Simulation summary

At the DFT (PBEsol) level, a sheet of GeSe (+2.4% uniaxial strain along a shortest lattice vector) shows a lowest optical-branch frequency at the BZ center (negative for an imaginary mode) of 18.91 cm^-1.
At the PET-OMat-S (machine-learned potential) level, Ti$_{2}$MnIr (space group #123) shows a lowest optical-branch frequency at the BZ center (negative for an imaginary mode) of 162.4 cm^-1.
At the PET-MAD-S 1.6 (machine-learned potential) level, MgHgS2 (space group R3m) shows a lowest optical-branch frequency at the BZ center (negative for an imaginary mode) of 47.47 cm^-1.
At the PBE+D3(BJ) level, 1T-PtSe$_{2}$ (space group #164) shows a lowest optical-branch frequency at the BZ center (negative for an imaginary mode) of 160.0 cm^-1.
At the CHGNet 0.3.0 (machine-learned potential) level, Sc$_{2}$RuFeO$_{6}$ (space group #146) shows a lowest optical-branch frequency at the BZ center (negative for an imaginary mode) of 138.3 cm^-1.
According to PBE+D3(BJ), Sn$_{3}$S$_{4}$Se$_{2}$ (space group #164) has a lowest optical-branch frequency at the BZ center (negative for an imaginary mode) of 23.05 cm^-1.
At the r2SCAN meta-GGA level, SnSi$_{11}$ (space group #115) (+1% biaxial strain in the (001) plane) shows a lowest optical-branch frequency at the BZ center (negative for an imaginary mode) of 71.99 cm^-1.
According to PET-MAD-S 1.6 (machine-learned potential), BaSrNBr (space group #160) has a lowest optical-branch frequency at the BZ center (negative for an imaginary mode) of 68.96 cm^-1.